- diamond cubic Si (space group Fd-3m), Te on Si's site, charge +1, spin 1/2, about Td symmetry, nucleus: Si with 4 Si at 2.35 to 2.36 Å, 3.87 Å from the atom with the most spin, mean of 12 alike: DD-PBE0 on HSE06 geometries (remark: probably depends on the cell's size; sensitive to the k-mesh; the isotropic part lacks core polarization) ²⁹Si isotropic hf coupling (Axx + Ayy + Azz)/3 -1.91 MHz, anisotropic ²⁹Si hyperfine constant b (A∥ = a + 2b) -0.56 MHz